We ran rev-vdW-DF2 on the band of the Si-O stretch of O bonded to two Hf and Si (mixed with the symmetric N-C stretch of CH3 bonded to N; one mode per cell) at the reacting site after the step SiMe2(NMe2)2 → SiMe2(NMe2)* + NMe2* on bare ($\bar{1}$11) surface of monoclinic HfO$_2$ (1.3 nm² per periodic cell) (remark: such values missed their lab check in r2SCAN+rVV10; the product may have lower forms) and found that its band position (harmonic approximation) is 937 cm⁻¹.
When an In atom (bonded to 6 O; 3.78 Å from the defect) at an O vacancy (charge +2; the missing O was bonded to 2 In and 1 Ga; nearest metals Ga at 2.1 Å, In at 2.2 Å, In at 2.3 Å, In at 3.2 Å and Zn at 3.3 Å) in amorphous 3:1:1 indium-gallium-zinc oxide is calculated with r2SCAN (remark: not checked against measurements; a learned potential made the glass; includes a lasting rearrangement of the glass; without the cell's charged background, about 0.2 eV higher per unit of positive charge; with the core hole its sign may differ), the initial-state In 1s core-level shift (CLS) from the mean In binding energy in the defect-free film is -0.14 eV and the initial-state In 1s core-level binding energy shift relative to the same atom in the defect-free structure is -0.31 eV.
We ran r2SCAN on an O atom (bonded to 2 In and 1 Ga; 2.59 Å from the defect) at an O vacancy with one H 3.0 Å away (charge -1; as H on metal; the missing O was bonded to 3 Ga; the metals nearest to the vacant site are Ga at 1.4 Å, Ga at 1.7 Å, Ga at 2.2 Å, Ga at 3.5 Å and Ga at 3.5 Å) in a-InGaO (In:Ga = 1:5) (remark: not checked against measurements; a learned potential made the glass; metals trap two of the electrons, and in HSE06 such forms are almost never as stable as charge +1; includes a lasting rearrangement of the glass; without the cell's charged background, about 0.2 eV higher per unit of positive charge; with the core hole its sign may differ) and found that its initial-state O 1s core-level shift (CLS) from the mean O binding energy in the defect-free film is -0.13 eV and its initial-state O 1s core-level binding energy shift relative to the same atom in the defect-free structure is -0.13 eV.
When an N atom (bonded to 2 C and Si, and to Cu of the surface) of intact adsorbed SiH2(NMe2)2 on bare Cu(111) slab (adsorbate coverage of 1.14 per nm²) is calculated with r2SCAN ΔSCF on r2SCAN+rVV10 geometries (remark: not checked against measurements), the core-level N 1s binding-energy shift (relative to N bonded to 2 C and Si in gaseous SiH2(NMe2)2, after adding the adsorbate-free surface's work function) is -0.24 eV, the initial-state part of the N 1s shift (relative to N bonded to 2 C and Si in gaseous SiH2(NMe2)2, after adding the adsorbate-free surface's work function) is 2.33 eV and the final-state (screening) part of the N 1s shift (relative to N bonded to 2 C and Si in gaseous SiH2(NMe2)2, after adding the adsorbate-free surface's work function) is -2.57 eV.